DFT results

Crystal  Symmetry  Case  Method  Remark  Solute-vacancy binding energy (positive if they attract) [eV]
Nb4N3  I4/mmm  vacancy-mediated migration of zinc, occupying the Nb lattice site, associated with a missing Nb atom  DFT-r2SCAN  not checked against measurements  0.30
MoSi2  I4/mmm  vacancy-mediated migration of scandium, occupying the Mo lattice site, associated with a missing Mo atom  RPBE on r2SCAN geometries  not checked against measurements; may not be converged with the cell's size  0.16
ZrB2  P6/mmm  vacancy-mediated migration of gallium, occupying the Zr lattice site, associated with a missing Zr atom  optB86b-vdW on r2SCAN geometries  not checked against measurements; may not be converged with the cell's size  0.35
OsAl  Pm-3m  Ni migration by the vacancy mechanism, on Al's site, paired with a vacancy of Al  RPBE on r2SCAN geometries  not checked against measurements; in the lowest pair an atom of Os has filled the Al vacancy and left its own site empty  0.18
HfC  Fm-3m  vacancy-mediated migration of iridium, occupying the Hf lattice site, associated with a missing Hf atom  PBEsol on r2SCAN geometries  not checked against measurements  1.38
NbC  Fm-3m  vacancy-mediated migration of calcium, occupying the Nb lattice site, associated with a missing Nb atom  PBEsol on r2SCAN geometries  not checked against measurements; the ideal crystal is unstable in this method  -0.08
AlMo3  Pm-3n  vacancy-mediated migration of cadmium, occupying the Mo lattice site, associated with a missing Mo atom  RPBE on r2SCAN geometries  not checked against measurements  1.53
AlTi2C  P63/mmc  vacancy-mediated migration of yttrium, occupying the Al lattice site, associated with a missing Al atom  RPBE on r2SCAN geometries  not checked against measurements  -0.02